Computed values

Task: estimate the r²SCAN result for a B-for-As substitution in AlAs (aluminium arsenide) (charge state 0, 2 unpaired spins) (remark: rough, as its electronic state depends on the k-points; sensitive to a small gap between the defect's levels).
Answer: on-site force constant of B (softest direction) 6.4 eV/Å², on-site force constant of B (intermediate direction) 6.4 eV/Å² and on-site force constant of B (stiffest direction) 12.3 eV/Å²

Q: What does HSE06 on r²SCAN geometries give for a Ga atom (bonded to 4 O; 2.87 Å from the defect) at interstitial H (charge +1; as a hydroxyl; nearest metals In at 2.5 Å, Ga at 2.7 Å, In at 2.7 Å, In at 2.8 Å and Ga at 2.9 Å) in a-InGaO (In:Ga = 1:1) (remark: such values missed their lab check; a learned potential made the glass)?
A: The quadrupole coupling C_Q of ⁷¹Ga is 23.8 MHz.

Task: estimate the HSE06 ΔSCF on r²SCAN+rVV10 geometries result for a C atom (in C5HF6O2; bonded to O and 2 C) of reacted hexafluoroacetylacetone (enol) (split into C5HF6O2 (on Ga and N) and H (on N)) on bare GaN(10-10) (coverage 1.01 per nm²) (remark: not checked against measurements; other products may be lower).
Answer: core-level C 1s binding-energy shift (relative to C bonded to O and 2 C in gaseous Hhfac, 1.31, 1.36 and 1.52 Å from its heavy neighbours) -2.63 eV

Task: estimate the r²SCAN+rVV10 result for sub-stoichiometric tetragonal ZrO2 (P42/nmc) with 3.12% uncompensated vacancies on O sites (lattice-matched to the (111) plane of the polar phase at +2% biaxial strain, in its own lowest-energy orientation, Zr32O62 supercell) (remark: this method missed its lab check).
Answer: energy relative to the polar Pca21 film 13.5 meV per formula unit

Task: estimate the RPBE//rev-vdW-DF2 result for C2H4* → 2 CH2* on Co/Si-terminated CoSi2(110) (remark: not checked against measurements).
Answer: reaction energy (each species adsorbed separately) -0.05 eV

Q: What does LC-ωPBE-D3(BJ)/SMD//B3LYP-D4 give for aqueous Si-Si bond cleavage of SiH(OH)-Si by F⁻ plus NH4⁺, ten-atom silicon cage capped with H, edge site, as on the (100) face (cluster model) (associative reaction path, 1 M etchant as a preformed complex, 3 added explicit waters) (remark: this method missed its lab check; the change with temperature is unreliable; B3LYP-D4 and ωB97M-V disagree, so the saddle may be misplaced)?
A: The log10 of the Eyring rate per bond in s⁻¹ (80 °C, 1 mol/L of preassociated etchant) is 1.2.

Q: What does r²SCAN+rVV10 on r²SCAN geometries give for the recoil ejection of O from the surface of (110) surface of tungsten, initially bare, with 10.6 oxygen atoms added per square nanometer (O recoil perpendicular to and away from the surface, outermost site, 3 O–W surface bonds, cell area 0.85 nm², 0 K) (remark: the same calculation in r2SCAN missed its lab check on differences between elements' cohesive energies)?
A: The frozen-atom removal energy (to take neutral O far away with every atom frozen) is 7.20 eV.

Q: What does RPBE//rev-vdW-DF2 give for the surface step CpAlH2(a) → AlH2(a) + Cp(a) on a RuAl(110) slab terminated by both Al and Ru (remark: an adsorbate's ring lies on the surface, and has nearly left its metal; only an estimate, as no saddle converged; further bonds break past the saddle)?
A: The activation barrier from the adsorbed reactant is 0.79 eV.

Task: estimate the HSE06 result for Si• with Ge, O and Si back bonds near the interface of HfO2/SiO2 on Si0.75Ge0.25(001) coherently strained to Si (0.6 Å into the Si0.75Ge0.25 from interface 1, the upper (001) face of Si0.75Ge0.25 against SiO2, total charge +1, reaction: Si-H → bare Si + H on a nearby anion) (remark: one path at one site in one model; this method missed its lab check).
Answer: energy of the transition state relative to the neutral passivated site alone and a hole at the valence edge of Si0.75Ge0.25 2.28 eV and energy of the final state relative to the neutral passivated site alone and a hole at the valence edge of Si0.75Ge0.25 2.23 eV

Q: What does HSE06 on r²SCAN geometries give for an In atom (bonded to 6 O; 3.57 Å from the defect) at interstitial H (charge -1; as H on metal; nearest metals Zn at 1.6 Å, Ga at 1.8 Å, In at 3.1 Å, In at 3.3 Å and In at 3.3 Å) in amorphous oxide with a metal composition of In:Ga:Zn = 3:1:1 (remark: such values missed their lab check, which had only other elements; a learned potential made the glass; usually not the lowest form at this charge)?
A: The quadrupole coupling C_Q of ¹¹⁵In is -140 MHz.

Q: What does HSE06 on r²SCAN+rVV10 geometries give for antipolar Pbca Hf0.5Zr0.5O2 co-doped with 12.5% Y on the cation sublattice and 6.25% F on the anion sublattice (zero stress, one Hf14Zr14Y4O60F4 special quasirandom structure (SQS)) (remark: not checked against measurements)?
A: The computed band gap (counting any defect levels) is 5.67 eV.

Q: What does LAK on r²SCAN geometries give for a Zn atom (bonded to 5 O; 2.67 Å from the defect) at interstitial H (charge -1; as H on metal; nearest metals In at 1.9 Å, In at 2.0 Å, Zn at 2.7 Å, In at 2.9 Å and In at 3.5 Å) in a-InZnO (In:Zn = 5:1) (remark: such values missed their lab check; a learned potential made the glass; usually not the lowest form at this charge; includes a lasting rearrangement of the glass)?
A: The quadrupole coupling C_Q of ⁶⁷Zn is -17.8 MHz.

Q: What does ωB97M-V/SMD//B3LYP-D4 with no outer waters give for [Ir(H2O)6]³⁺(aq) + C2H8N2(aq) ⇌ [Ir(C2H8N2)(H2O)4]³⁺(aq) + 2 H2O (ligand, in any protonation state: ethylenediamine) (remark: this method missed its lab check; the method's mean absolute error on like measurements is 9.3 log units)?
A: The log10 of the binding constant at 25 °C is 34.3 and the standard Gibbs energy of reaction at 25 °C is -195.9 kJ/mol.

Task: estimate the r²SCAN+rVV10 with HSE06 band edges result for a Ru-for-Al substitution in ordered AlSb0.5As0.5 [P-4m2] (ordered phase of the alloy).
Answer: highest stable charge 1 e and lowest stable charge -1 e

Q: What does PBEsol on r²SCAN geometries give for vacancy-mediated migration of In in NbSi2 (niobium disilicide) [P6_222] (substitutional on the Si site, paired with V_Si) (remark: the same calculation in r2SCAN missed its lab check)?
A: The activation energy of diffusion at a fixed vacancy concentration is 0.70 eV.

Task: estimate the PBEsol ΔSCF on HSE06 geometries result for a Si atom (bonded to 1 F at 1.59 Å, 1 O at 1.64 Å and 2 Si at 2.36 Å; bonded to the added F; 0.5 Å into the Si from the Si/SiO2 interface at the channel's lower face) at a Si dangling bond (backed by two Si and one O) with added F (charge 0; 0.2 Å into the amorphous SiO2 from the Si/SiO2 interface at the channel's lower face) in a stack of La-doped HfO2/SiO2 on Si(001) (remark: atoms' shifts narrowly missed their lab check; one small model of the interface; the frozen core made Si's shifts 12% too large in test molecules).
Answer: core-level Si 2p binding-energy shift (relative to the mean line inside the Si without the defect) 1.80 eV, initial-state part of the Si 2p shift (relative to the mean line inside the Si without the defect) 1.06 eV and final-state (screening) part of the Si 2p shift (relative to the mean line inside the Si without the defect) 0.74 eV

Task: estimate the r²SCAN result for one additional Cl atom incorporated in an amorphous Ru72B28 matrix (in one cell, at the highest saddle of the easiest endless path, with nearby atoms B 1.82, Ru 2.24, Ru 2.25, Ru 2.30, Ru 2.51, Ru 2.76, Ru 2.79, Ru 2.87 Å away, without zero-point energy) (remark: not checked against measurements; a most stable site has a host atom moved to another place, and a lower one may have been missed; for H in metallic glasses such barriers are mostly above the measured ones; a learned potential made the glass).
Answer: activation energy of diffusion 2.45 eV

Q: What does binary-encounter-Bethe (BEB) theory on G0W0 levels//ωB97X-D3(BJ) give for gaseous ZrHF3 (name: trifluorohydridozirconium) (remark: not checked against measurements)?
A: The electron-impact ionization rate coefficient (Maxwellian electrons, kT = 2 eV) is 6.4e-17 m³/s, the electron-impact ionization rate coefficient (Maxwellian electrons, kT = 3 eV) is 7.3e-16 m³/s, the electron-impact ionization rate coefficient (Maxwellian electrons, kT = 5 eV) is 6.3e-15 m³/s and the electron-impact ionization rate coefficient (Maxwellian electrons, kT = 10 eV) is 4e-14 m³/s.

Task: estimate the result of a mean-field microkinetic model on RPBE//rev-vdW-DF2 (worse than guessing on published processes) for thermal ALD of Ti5Si3 on Si/Ti-terminated Ti5Si3(0001) from TiCl4, then SiH4, then H2 (doses: 10 Pa for 2 s then 100 Pa for 10 s then 100 Pa for 10 s, with 5 s purges) (remark: this model missed its lab check; some by-products' volatility is assumed).
Answer: lowest temperature of the ALD window (scanned from 50 to 400 °C) 200 °C and highest temperature of the ALD window (scanned from 50 to 400 °C) 200 °C

Q: What does ωB97X-D3(BJ) give for the gas-phase oxygen atom transfer reaction IrH(PF3)3 + N2O → IrH(O)(PF3)3 + N2?
A: The transition-state entropy at 298 K and 1 bar (relative to the separated reactants, triplet path, step 2 of 2) is -145.3 J/(mol K) and the zero-point contribution to the transition-state enthalpy (relative to the separated reactants, triplet path, step 2 of 2) is -6.8 kJ/mol.

Task: estimate the LAK on r²SCAN geometries result for an O atom (bonded to 2 In, 1 Ga and 1 Zn; 2.64 Å from the defect) at interstitial H (charge +1; as a hydroxyl; nearest metals In at 2.7 Å, Zn at 2.9 Å, In at 3.0 Å, Zn at 3.0 Å and In at 3.0 Å) in amorphous oxide with a metal composition of In:Ga:Zn = 2:2:1 (remark: such values missed their lab check; a learned potential made the glass; includes a lasting rearrangement of the glass; the sign means little, as η is near 1).
Answer: quadrupole coupling C_Q of ¹⁷O 1.88 MHz

Q: What does LAK on r²SCAN geometries give for an O atom (bonded to 3 In and 1 Ga; 3.19 Å from the defect) at interstitial H (charge +1; as a hydroxyl; nearest metals In at 2.5 Å, In at 2.6 Å, In at 2.7 Å, In at 2.7 Å and Ga at 3.2 Å) in amorphous In-Ga oxide (In:Ga = 2:1) (remark: such values missed their lab check; a learned potential made the glass)?
A: The quadrupole coupling C_Q of ¹⁷O is 3.74 MHz.

Q: What does HSE06 ΔSCF on r²SCAN geometries give for an In atom (with a share of the trapped electrons; neighbours O at 2.09, 2.22, 2.26, 2.45 and 2.47 Å; nearest metal Zn at 2.65 Å; 5.4 Å from the defect) at an O vacancy holding one H (charge -1; as H on metal; the missing O was bonded to 1 Ga and 3 Zn; nearest metals Ga at 1.8 Å, Zn at 1.9 Å, Zn at 2.5 Å, Zn at 2.9 Å and Zn at 3.3 Å) in amorphous oxide with a metal composition of In:Ga:Zn = 2:1:3 (remark: not checked against measurements; a learned potential made the glass; it may ionize in a larger cell; metals trap two of the electrons, and in HSE06 such forms are almost never as stable as charge +1; without the cell's charged background, about 0.2 eV higher per unit of positive charge)?
A: The core-level In 3d binding-energy shift (relative to its element's mean in the defect-free film) is -1.33 eV.

Task: estimate the r²SCAN molecular dynamics result for the recoil ejection of Hf(NH3) from the surface of aminated monoclinic HfO2(001), with 3.8 bridging NH2 and 3.8 bridging OH per nm², then modified (added HF: 0.9 per nm²) (Hf(NH3) kicked collectively along the outward normal, 5 Hf–O + 1 Hf–F bonds to the surface, Hf depth 2.72 Å below the top atom, cell area 1.06 nm², 0 K) (remark: not checked against measurements).
Answer: outward kinetic energy left to the HfFO(NH3)(OH) once it has escaped (estimated after a recoil of 21.07 eV) 4.62 eV and outward kinetic energy left to the HfFO(NH3)(OH) once it has escaped (estimated after a recoil of 35.12 eV) 19.87 eV

Q: What does LAK on r²SCAN geometries give for a Zn atom (bonded to 4 O; 3.54 Å from the defect) at an O vacancy (charge +2; the missing O was bonded to 1 Ga and 3 Zn; nearest metals Ga at 1.8 Å, Zn at 2.2 Å, Zn at 2.3 Å, Zn at 2.3 Å and Zn at 3.1 Å) in amorphous Ga-Zn oxide (Ga:Zn = 1:2) (remark: such values missed their lab check; a learned potential made the glass)?
A: The quadrupole coupling C_Q of ⁶⁷Zn is -27.9 MHz.

Task: estimate the BEEF-vdW on rev-vdW-DF2 geometries result for an ordered monolayer of the carboxylic acid C12H24O3 (R-COOH → RCOO* + ½ H2, R = 11-hydroxyundecyl) on bare Al(111) (4.15 molecules per nm², 2 per cell) (remark: this kind of calculation missed its lab check; such changes were mostly too negative; a thicker slab binds a little more weakly).
Answer: change in work function on coating -2.17 eV

Q: What does r²SCAN give for a Ga atom (bonded to 4 O; 3.75 Å from the defect) at two interstitial H from a split H2 (charge 0; as one H on metal and a hydroxyl; the metals nearest to either H are Zn at 1.6 Å, Zn at 1.9 Å, Ga at 2.3 Å, Zn at 2.5 Å and In at 2.7 Å) in amorphous oxide with a metal composition of In:Ga:Zn = 3:1:2 (remark: such values missed their lab check; a learned potential made the glass; includes a lasting rearrangement of the glass)?
A: The quadrupole coupling C_Q of ⁷¹Ga is 11.5 MHz and the field-gradient asymmetry η is 0.43.

Q: What does HSE06 on r²SCAN geometries give for a Ga atom (neighbours O at 1.95, 1.97, 1.98 and 2.12 Å; H at 1.59 Å; nearest metal Ga at 3.02 Å; 1.59 Å from the defect) at an O vacancy holding two H (charge 0; as two H on metals; the missing O was bonded to 3 Ga; nearest metals Ga at 1.9 Å, Ga at 2.3 Å, Ga at 2.4 Å, Ga at 2.9 Å and Ga at 3.0 Å) in a-InGaO (In:Ga = 1:2) (remark: such values missed their lab check; a learned potential made the glass)?
A: The quadrupole coupling C_Q of ⁷¹Ga is -24.2 MHz and the field-gradient asymmetry η is 0.63.

Q: What does PBEsol on HSE06 geometries give for H in an interstitial position complexed with a vanadium-for-Si substitution in 4H-carborundum [P6_3mc] (4H polytype, charge -1, spin 1/2, on the hexagonal site of Si, about Cs symmetry, nucleus: V with 1 H at 1.66 Å and 4 C at 1.97 to 2.07 Å, part of the defect and with the most spin) (remark: not checked against measurements; a mean over unlike nuclei or directions; the sign means little, as η is near 1)?
A: The quadrupole coupling eQVzz/h of ⁵¹V is 9.10 MHz.

Q: What does r²SCAN give for a missing Al atom complexed with a Zn-for-Al substitution in alpha-aluminum(III) oxide (most favourable atomic arrangement for each defect charge) (remark: the pair may not be bound; the supercell may bias an open shell's anisotropy; not checked against measurements)?
A: The lowest principal value of the elastic dipole (positive if it expands the crystal) (charge -3, Fermi level at the valence band top) is 6.3 eV, the middle principal value of the elastic dipole (positive if it expands the crystal) (charge -3, Fermi level at the valence band top) is 21.9 eV and the highest principal value of the elastic dipole (positive if it expands the crystal) (charge -3, Fermi level at the valence band top) is 25.0 eV.

Q: What does r²SCAN + Kubo-Greenwood on PBEsol geometries give for randomly placed interstitial F atoms in Al3Sc (scandium trialuminide) [Pm-3m] (defect-to-lattice-site ratio 2.9:100, frozen ions, orientationally averaged) (remark: not checked against measurements; the interstitials may not be on their most stable site)?
A: The residual resistivity is 36.7 μΩ cm and the residual resistivity per defect concentration is 13 μΩ cm per % of sites.

Task: estimate the HSE06+D3(BJ) result for near-interface V_O, amorphous HfO2 on 1L WSe2 (4.6 Å from interface 1 in a-HfO2, coordinated by 4 Hf) (remark: one site in one model).
Answer: net spin moment (charge state 0) 0.00 μB and shortest distance across the vacancy, Hf-Hf (charge state 0) 3.15 Å